| Compound | System | Theory | Remark | Result |
|---|---|---|---|---|
| bare TiN(100) | reaction [CH3S]* + Mo(CO)6 → [CH3S]Mo(CO)5* + CO at a full inhibitor layer of methanethiol (bound by MeSH → CH3S* + ½ H2; 6.2 per nm²), less one molecule per cell,, 1.78 nm² cell | r²SCAN+rVV10 | - | d(Mo–S) of the reacting pair at the TS 3.21 Å; d(Mo–C) of the reacting pair at the TS 3.13 Å |
| Si(100)-(2×1), with one NH2 and one H on each dimer, and every NH2 on the same side of the row | reaction [C4H9S]* + MoCl5 → Cl* + [C4H9S]MoCl4 at a full inhibitor layer of butanethiol (bound by BuSH + NH2* → C4H9S* + NH3; 3.4 per nm²), less one molecule per cell,, 1.18 nm² cell | r²SCAN+rVV10 | an unconfirmed saddle | d(Mo–S) of the reacting pair at the TS 2.35 Å; d(Cl–Si) of the reacting pair at the TS 2.53 Å; d(Mo–Cl) of the reacting pair at the TS 2.47 Å; d(S–Si) of the reacting pair at the TS 2.87 Å |
| W (110), bare | reaction [C8H17S]* + MoCl5 → Cl* + [C8H17S]MoCl4* at a full inhibitor layer of 1-octanethiol (bound by OctSH → C8H17S* + ½ H2; 6.1 per nm²), less one molecule per cell,, simulation cell cross-section 1.48 nm² | r²SCAN+rVV10 | - | d(Mo–S) of the reacting pair at the TS 3.07 Å; d(Mo–Cl) of the reacting pair at the TS 3.42 Å; d(Cl–W) of the reacting pair at the TS 3.47 Å |
| Cu (100), bare | reaction [C4H9S]* + MoCl5 → Cl* + [C4H9S]MoCl4 at a full inhibitor layer of butanethiol (bound by BuSH → C4H9S* + ½ H2; 5.9 per nm²), less one molecule per cell,, simulation cell cross-section 1.01 nm² | r²SCAN+rVV10 | the reference layer relaxed to a lower form | d(Mo–S) of the reacting pair at the TS 2.88 Å; d(Mo–Cl) of the reacting pair at the TS 2.58 Å; d(Cl–Cu) of the reacting pair at the TS 2.34 Å; d(S–Cu) of the reacting pair at the TS 2.93 Å |